Computed values

formula & space group & case & functional & remark & effective mass of electrons [m_e] \\
\hline
low-temperature Li$_3$AsO$_4$ & - & - & DFT-PBE & - & 0.61 \\
cubic ordered Sn$_{0.5}$Ge$_{2.5}$N$_4$ & F$\bar{4}$3m & +1.6% uniaxial deformation along [001], cell otherwise fixed & DFT-PBE & - & 0.13 \\
monoclinic HfSe$_2$O$_6$ & P2$_1$/c & - & DFT-r2SCAN & - & 0.97 \\
tetragonal Sr$_3$Zr$_2$O$_7$ & I4/mmm & in the unit cell of Sr$_3$Ti$_2$O$_7$ & DFT-PBEsol & - & 0.45 \\
monoclinic TiSiO$_4$ & C2 & - & DFT-PBEsol & doubtful & 6.15 \\
monoclinic Co$_2$SiWO$_7$ & Cm & - & mBJ & doubtful & 4.82 \\
NaLiNb2O6 & R3 & - & DFT-PBE & doubtful: the k-points may have missed a band edge, or a crossing of bands & 1.28 \\
GaNbC2 & P63mc & +1.5% biaxial strain in the (11-20) plane & LAK & - & 0.31 \\